a free-standing (0001) film of 10 cation layers cut from wurtzite (P63mc) ZnO, 2×2 cell, with 2 × (OH⁻ added on the positive face and H⁺ added on the negative face) per 36 Å² cell
functional: r2SCAN+rVV10
remark: not checked against measurements; rough
energy of a triplet state above the singlet: 2.4 eV

substitutional Ru_Al at the coincidence boundary between NiAl (110) and two graphene sheets, one solute per 1.04 nm² of interface, 9:20 surface-cell match, rotation angle 30°, graphene under 0.8% and -1.2% in-plane strain
functional: r2SCAN+rVV10
remark: not checked against measurements; an idealized interface, with no sites tried inside the graphene
free-surface segregation energy from a substitutional site in bulk NiAl (negative if bound) (solute on the NiAl fracture surface): -0.02 eV

wurtzite AlN (P63mc), defect pair of a hafnium-on-aluminum substitution and a scandium-on-aluminum substitution (Hf_Al–Sc_Al), lowest-energy structure taken separately for each charge
functional: HSE
remark: its two charges lie on unlike sites or axes; not checked against measurements
transition level above valence band (+1/0): 4.42 eV
pressure coefficient of the transition level's height above the valence band (+1/0): 12 meV/GPa
pressure coefficient of the transition level's depth below the conduction band (+1/0): 32 meV/GPa

(111) surface of silicon with every outermost atom terminated by a single hydrogen atom, etch step (*Si)GeH(OH)2 + H(g) → *Si• + GeH2(OH)2(g) (H• breaking the last Ge-Si back bond, from the Ge side), cell area 1.15 nm²
functional: r2SCAN+rVV10
remark: its k-points omit Γ, so the gap may be too wide
highest occupied level of the slab (before the step, relative to vacuum): -5.11 eV
lowest unoccupied level of the slab (before the step, relative to vacuum): -3.68 eV
highest occupied level of the slab (after the step, with any gaseous product gone, relative to vacuum): -5.06 eV
lowest unoccupied level of the slab (after the step, with any gaseous product gone, relative to vacuum): -3.96 eV

non-crystalline In–Ga–Zn oxide with [In]:[Ga]:[Zn] = 2:3:1, O atom (bonded to 2 In, 1 Ga and 1 Zn; 3.59 Å from the defect) (the lower in shift of 2 such) at an O vacancy holding two H (charge +2; as one H on metal and a hydroxyl; the missing O was bonded to 1 In and 2 Ga; nearest metals Ga at 1.9 Å, In at 2.1 Å, Ga at 2.5 Å, In at 3.1 Å and Ga at 3.5 Å)
functional: r²SCAN
remark: not checked against measurements; a learned potential made the glass; without the cell's charged background, about 0.2 eV higher per unit of positive charge; with the core hole its sign may differ
initial-state O 1s binding-energy shift (relative to its element's mean in the defect-free film): 0.43 eV
initial-state O 1s binding-energy shift (relative to the same atom without the defect): 0.23 eV

gaseous SbCl2(NHtBu)⁺, doublet, cation of: (tert-butylamido)dichloroantimony
functional: ωB97X-D3(BJ)
remark: the ion is at best metastable
zero-point energy: 3.811 eV

gaseous MgCp(NHMe), name: (cyclopentadienyl)(methylamido)magnesium
functional: binary-encounter-Bethe (BEB) theory on G0W0 levels//ωB97X-D3(BJ)
remark: not checked against measurements
total electron-impact ionization cross section at 50 eV: 20.0 Å²
total electron-impact ionization cross section at 70 eV: 20.8 Å²
total electron-impact ionization cross section at 100 eV: 19.9 Å²
total electron-impact ionization cross section at 200 eV: 15.5 Å²
total electron-impact ionization cross section at 500 eV: 8.96 Å²
total electron-impact ionization cross section at 1000 eV: 5.39 Å²

amorphous GaF3, reaction Ga(C2H5)2* + F* + Zn(C2H5)2(g) → Ga(C2H5)3* + ZnF(C2H5)(g) at a top Ga atom (originally bonded to 5 F), 1.39 nm² supercell
functional: r2SCAN+rVV10
remark: not checked against measurements; a state may be metastable; one site of one small amorphous model
reaction energy of the ligand's uptake: 0.54 eV

non-crystalline In–Ga–Zn oxide with [In]:[Ga]:[Zn] = 1:3:2, O atom (bonded to 1 In and 2 Zn; 3.06 Å from the defect) at an O vacancy holding one H (charge +1; as H on metal; the missing O was bonded to 2 In, 1 Ga and 1 Zn; nearest metals In at 2.0 Å, Zn at 2.1 Å, In at 2.4 Å, Ga at 3.0 Å and Ga at 3.3 Å)
functional: LAK on r2SCAN geometries
remark: such values missed their lab check; a learned potential made the glass
quadrupole coupling C_Q of ¹⁷O: 5.47 MHz

near-interface O_i at the GaN(0001)/Al2O3 interface, 5.4 Å into the GaN from interface 2, the N face, (000-1), of GaN against Al2O3, bonded to 4 Ga at charge +2, bonded to 2 Ga + 1 N at charge 0
functional: HSE
remark: one site in one model; includes a wider rearrangement of the stack; the defect moves or rebonds away from this site; this method missed its lab check; includes rebonding
vertical level above valence band of GaN (charge +1 to 0): 2.80 eV
relaxation energy after the vertical transition (charge +1 to 0): 1.14 eV
vertical level above valence band of GaN (charge 0 to +1): -0.18 eV
relaxation energy after the vertical transition (charge 0 to +1): 1.85 eV
mass-weighted displacement ΔQ between the charge states (+1/0): 11.2 amu^½ Å

β-Ga2O3 (C2/m), Mo on Ga's site, on the Ga site with 6 O neighbours at a mean 2.00 Å, net spin 1 μB at charge +2 and 2 μB at charge +1
functional: HSE
remark: such barriers missed their lab check, and real ones can be far lower
Marcus capture barrier (electron capture at charge +2): 0.32 eV

CSi (P63mc), C recoil, single 67.5 eV recoil event, 4H structure, one of the nonequivalent lattice sites, 4-fold coordinated by Si, 192-atom simulation cell, T = 0 K, initial velocity along [0.01 0.04 -0.05 1] at 69° to a nearest-neighbor direction, aimed 0.1 Å wide of the Si atom 3.1 Å ahead
functional: r2SCAN molecular dynamics
potential energy over the perfect crystal's (at 269.81 fs): 23.17 eV
potential energy over the perfect crystal's (at 405.25 fs): 18.97 eV
potential energy over the perfect crystal's (at 609.22 fs): 14.21 eV

TS of the protolysis SiH2I2(g) + CH3C(O)OH(g) → SiHI2OC(CH3)(O)(g) + H2(g), singlet-state reaction
functional: ωB97X-D3(BJ)
H-H distance (forming bond): 0.99 Å
H-H Mayer bond order (forming bond): 0.43

clean copper (100) surface, reaction N2H4 → NH2* + NH2* (dissociative adsorption), 1.01 nm² supercell
functional: RPBE//r2SCAN+rVV10
remark: r2SCAN+rVV10 missed its lab check on barriers
activation barrier (from the adsorbed state): 0.77 eV
transition-state energy (relative to the separated reactants): 0.56 eV
reverse barrier: 2.04 eV

non-crystalline In–Ga–Zn oxide with [In]:[Ga]:[Zn] = 1:4:1, O atom (bonded to 3 Ga; 2.23 Å from the defect) at interstitial H (charge +1; as a hydroxyl; nearest metals Ga at 2.4 Å, Ga at 2.4 Å, Zn at 2.4 Å, Ga at 2.8 Å and Zn at 3.1 Å)
functional: r²SCAN
remark: such values missed their lab check; a learned potential made the glass; the sign means little, as η is near 1
quadrupole coupling C_Q of ¹⁷O: -3.81 MHz
field-gradient asymmetry η: 0.98

one Ti atom on free-standing pristine monolayer 1H-WSe2, at 4% biaxial tension
functional: rev-vdW-DF2 on r2SCAN+rVV10 geometries
remark: the same calculation in r2SCAN+rVV10 missed its lab check; at its deepest site the atom has taken the place of one W, which it pushed off
binding energy (at its deepest site, against the free atom, positive if bound): 4.09 eV

NH3* → NH2* + H* on Ru(0001) already carrying 2.9 × 10¹⁴ CH2CHCH2/cm², supercell area of 1.02 nm²
functional: harmonic transition-state theory on optB88-vdW//rev-vdW-DF2
remark: the same calculation in rev-vdW-DF2 missed its lab check on clean surfaces' barriers; any barrier to entering the layer is left out
log10 of the reaction probability per collision from the gas (300 °C, if the layer doesn't block it): -4.6

interstitial Ni solute atom in hydrogenated amorphous silicon carbonitride SiCN:H (21% H), lowest-energy site per supercell, averaged over supercells
functional: DD-PBE0 on r2SCAN geometries
remark: not checked against measurements; the glass is a bond-switching model; the guest binds to a flaw of the glass in some cells
transition level above valence band (+2/+1): 1.51 eV
transition level above valence band (+1/0): 1.65 eV
transition level above valence band (0/-1): 2.59 eV

B3 AlP, boron-on-phosphorus substitution (B_P), 1×10^20 uncharged defects per cm³, each with 2 unpaired electrons
functional: HSE06 (partly with r2SCAN force constants) + T-matrix and Boltzmann transport
remark: the same calculation in r2SCAN missed its lab check; leaves out scattering by the defect's spin or reorientation; rough, as its electronic state depends on the k-points; rough, as an atom is too loosely held to be harmonic
lattice thermal conductivity at 200 K: 49.8 W/(m K)
lattice thermal conductivity at 400 K: 31.4 W/(m K)
lattice thermal conductivity at 600 K: 23.1 W/(m K)

non-crystalline SiO2 bearing 4.1 surface OH groups per nm², reaction O-H* + SiMe4 → O-SiMe3* + CH4 (first ligand exchange), cell area 1.45 nm²
functional: transition-state theory on HSE06-D3(BJ)//r2SCAN+rVV10 with a CCSD(T) cluster correction
remark: r2SCAN+rVV10 missed its lab check on barriers; one patch of a glass that a learned potential made; the reference surface relaxed to a lower form
log10 of the rate of crossing the barrier in s⁻¹ (from the gas at 1 Torr, per free site, 100 °C): -13.7
log10 of the rate of crossing the barrier in s⁻¹ (from the gas at 1 Torr, per free site, 200 °C): -10.4
log10 of the rate of crossing the barrier in s⁻¹ (from the gas at 1 Torr, per free site, 300 °C): -8.2
log10 of the rate of crossing the barrier in s⁻¹ (from the gas at 1 Torr, per free site, 400 °C): -6.7
log10 of the rate constant of crossing the barrier in s⁻¹ (from the adsorbed state, 100 °C): -10.4
log10 of the rate constant of crossing the barrier in s⁻¹ (from the adsorbed state, 200 °C): -5.4

B4Ta3 (Immm)
functional: HSE
remark: not checked against measurements
ballistic conductance per area (across the (111) plane): 0.713 ×10¹⁵ S/m²
ballistic conductance per area (mean over all planes): 0.696 ×10¹⁵ S/m²

gaseous ZrH3, name: zirconium trihydride
functional: binary-encounter-Bethe (BEB) theory on G0W0 levels//ωB97X-D3(BJ)
remark: not checked against measurements
total electron-impact ionization cross section at 8 eV: 0.0394 Å²
total electron-impact ionization cross section at 10 eV: 0.304 Å²
total electron-impact ionization cross section at 12 eV: 1.07 Å²
total electron-impact ionization cross section at 15 eV: 2.63 Å²
total electron-impact ionization cross section at 20 eV: 4.51 Å²
total electron-impact ionization cross section at 30 eV: 6.36 Å²

gaseous Co(CO)(NO)(py)⁻, doublet, anion of: carbonyl(nitrosyl)(pyridine)cobalt
functional: ωB97X-D3(BJ)
Hirshfeld spin population on the nitrosyl ligand: 1.40
Hirshfeld spin population on the pyridine ligand: 0.85

In-site Fe near the a-HfO2/a-In3GaZn2O8 interface, 0.7 Å into the amorphous In3GaZn2O8 from interface 2, at a site bonded to 6 O, Fermi level at the VBM of amorphous In3GaZn2O8, against bcc Fe and tetragonal In
functional: HSE
remark: one site in one model; includes a wider rearrangement of the stack; a hybrid's energy for a metal is a doubtful reference; not checked against measurements
formation energy (charge +1): -1.02 eV